DFT results

## SiH3Cl* → SiH2Cl* + H* reaction on tmm-precovered (2.1 tmm/nm²) RuSi(110) of CsCl type with Ru/Si termination, 0.97 nm² cell, tmm: trimethylenemethane
RPBE//rev-vdW-DF2 results
activation energy of the reverse reaction from the separately adsorbed products: 0.48 eV
ETS relative to the gas-phase reactant: -0.51 eV

## the reaction NH2* → NH* + H* on Si/Ti-terminated Ti5Si3(0001)
harmonic transition-state theory on r2SCAN+rVV10//rev-vdW-DF2 results
remark: the same calculation in rev-vdW-DF2 missed its lab check on barriers; run without spin, with rev-vdW-DF2's change with spin added; the program warned about an electronic state
log10 of the forward rate constant in s⁻¹ at 200 °C: 9.7
log10 of the forward rate constant in s⁻¹ at 300 °C: 10.3
log10 of the forward rate constant in s⁻¹ at 400 °C: 10.7
lg(k_rev/s⁻¹) at 300 °C, site-normalised, unit coverages: -7.2

## 3-atom Ni nanocluster on Mo(110) with O occupying threefold hollows in a (2×1) superstructure at 50% of a monolayer, lowest-energy configuration found, surface reaction allowed
RPBE results
remark: the same calculation in r2SCAN+rVV10 missed its lab check; it reacts with the surface, and a lower structure may well be missing
binding energy per atom relative to isolated adatoms (positive = bound): 0.27 eV
E_form per atom (vs. bulk metal): 0.70 eV
Eb = (E_slab + n E_atom − E_cluster/slab)/n: 3.44 eV

## short-circuited TiN(111)/HfO2(001)/TiN(111) capacitor with a polar Pca2_1 film and Ti-terminated electrodes, 8 cation planes thick, rock-salt TiN strained to fit the film, abrupt single-domain model, polarization counted from cubic fluorite, with 1/2 O added and 1/2 H added for each outermost cation at its top interface, polarized toward the top interface
RPBE on r2SCAN+rVV10 geometries results
remark: not checked against measurements
change in the top electron barrier on going from the stoichiometric to the off-stoichiometric interface: -0.10 eV

## titanium monosilicide (TiSi) (No. 62), free-standing 1.95 nm thick (100) film, atomic layers: 24, termination: Ti on Si (both surfaces), as-cut outer layer spacing: 0.86 Å, temperature: 300 K, current direction: [010], projection: atomic spheres
r2SCAN results
remark: very sensitive to the Fermi level
layer-resolved ballistic conductance fraction (layer 1 from the top, Ti plane): 12.5 %
layer-resolved ballistic conductance fraction (layer 2 from the top, Si plane): 0.6 %
layer-resolved ballistic conductance fraction (layer 3 from the top, Si plane): 0.5 %
layer-resolved ballistic conductance fraction (layer 4 from the top, Ti plane): 7.5 %
layer-resolved ballistic conductance fraction (layer 5 from the top, Ti plane): 7.2 %
layer-resolved ballistic conductance fraction (layer 6 from the top, Si plane): 0.3 %

## CO dissociation to C* + O* on Co/Si-terminated CoSi(100) at 3.4 CO nm⁻² precoverage, periodic surface cell of 1.17 square nanometres
rev-vdW-DF2 results
remark: this method missed its lab check on clean surfaces' barriers
Ea from the adsorbed reactant: 2.67 eV
ETS relative to the gas-phase reactant: 0.57 eV
ΔEa,app (covered − clean), with gas-phase reference states: -0.08 eV

## rutile tin dioxide (No. 136), Pt_Sn, total magnetization (μB): 1 for q = +1, 0 for q = 0
DD-r2SCAN results
remark: such values missed their lab check
PL FWHM (0 K, electron capture, initial charge +1): 0.53 eV

## amorphous In-Zn oxide (In:Zn = 2:1), Zn atom (neighbours O at 1.96, 2.00 and 2.03 Å; H at 1.64 Å; nearest metal Zn at 2.92 Å; 1.64 Å from the defect) at two interstitial H from a split H2 (charge 0; as one H on metal and a hydroxyl; the metals nearest to either H are Zn at 1.6 Å, Zn at 1.7 Å, In at 2.6 Å, Zn at 2.6 Å and In at 2.6 Å)
LAK on r2SCAN geometries results
remark: such values missed their lab check; a learned potential made the glass
⁶⁷Zn quadrupole coupling constant (C_Q): -15.8 MHz
quadrupolar asymmetry parameter ηQ: 0.43

## clean Pt(111) surface, surface Pt atom (bonded to 9 Pt, and to Cl and Mo of the adsorbate; 0.1 Å above the adsorbate-free surface's top heavy atom) beside intact adsorbed MoO2Cl2, coverage = 0.94/nm2
r2SCAN on r2SCAN+rVV10 geometries results
remark: partly dissociated, with a bond stretched by over 18%
initial-state Bader charge of Pt (no core hole): -0.03 e
QTAIM charge of Pt in the presence of the core hole, including the hole's charge: 0.04 e

## TiSi2 (Cmcm), dissolved Cr, rich limits set by the pure elements or spontaneous vacancies, ignoring other compounds
PBEsol on r2SCAN geometries results
remark: the same calculation in r2SCAN missed its lab check; this route is in doubt
activation energy for Ti-vacancy-mediated diffusion at equilibrium under Ti-rich conditions, referenced to the most stable site: 9.01 eV
Q (V_Ti mechanism, equilibrium, Si-rich, from the most stable site): 5.44 eV

## CH3CCHC(CH2)O(ads) → CH2CCHC(CH2)O(ads) + H(ads) on Al-terminated NiAl(100)
harmonic transition-state theory on r2SCAN+rVV10//rev-vdW-DF2 results
remark: the same calculation in rev-vdW-DF2 missed its lab check on barriers
log10 of the forward rate constant in s⁻¹ at 200 °C: 7.4
log10 of the forward rate constant in s⁻¹ at 300 °C: 8.4
log10 of the forward rate constant in s⁻¹ at 400 °C: 9.1
lg(k_rev/s⁻¹) at 300 °C, site-normalised, unit coverages: 2.9

## Ti(OH)Br3 + H2O → Ti(OH)2Br2 + HBr (gas-phase protonolysis)
r2SCAN-D4//ωB97X-D3(BJ) results
remark: the same calculation in ωB97M-V missed its lab check on activation energies
Δ‡H at 298 K (singlet PES, referenced to separated reactants): 21.6 kJ mol⁻¹

## low-cristobalite SiO2(101) with 4.9 single silanol groups per square nanometre, reaction O-Mn(iPr-amd)* + N2H4 → O-Mn(NHNH2)* + HiPr-amd (co-reactant's ligand exchange; following O-H* + Mn(iPr-amd)2 → O-Mn(iPr-amd)* + HiPr-amd; the grafted Mn is bonded to one O and one OH of the surface; iPr-amd = N,N'-diisopropylacetamidinato), 1.63 nm² simulation cell
transition-state theory on RPBE//r2SCAN+rVV10 results
remark: r2SCAN+rVV10 missed its lab check on barriers; a barrierless path may exist; a lower path may exist; the products lie above the transition state
log10 of the rate constant in s⁻¹ from the adsorbed state at 400 °C: 10.5

## N ingress at the Si-terminated (111) face of NiSi2, 5.9 at./nm² of adsorbed N (3 per simulation cell), surface-to-subsurface migration of the weakest-bound atom between its most stable sites, final depth up to 2.58 Å, others as surface spectators
rev-vdW-DF2 + harmonic transition-state theory results
remark: not checked against measurements; the layer reconstructs the surface, and other reconstructions may be lower; a whole plane shifted sideways, so it may depend on the slab's size; the saddle leads to a state with a displaced host atom
log₁₀ rate constant (s⁻¹) at 200 °C: -1.8
log₁₀ rate constant (s⁻¹) at 300 °C: 0.8
log₁₀ rate constant (s⁻¹) at 400 °C: 2.6

## tetragonal strontium titanate (No. 140), Os_Ti, defect charge +1, electron spin 3/2, point symmetry ~C1
PBEsol on HSE06 geometries results
remark: some of the distortion may be the host's own
net unpaired spin on all oxygen atoms combined: 1.11 electrons
net unpaired spin on all osmium atoms combined: 1.60 electrons
net unpaired spin on all strontium atoms combined: 0.04 electrons
net unpaired spin on all titanium atoms combined: 0.25 electrons

## gas-phase dissociative electron attachment e⁻ + MnCp(CO)2(CNMe) → Mn(CO)2(CNMe) + Cp⁻, CNMe: methyl isocyanide
r2SCAN-D4//ωB97X-D3(BJ) results
remark: not checked against measurements; the double hybrid and the other functionals disagree
thermochemical threshold at 0 K: 2.94 eV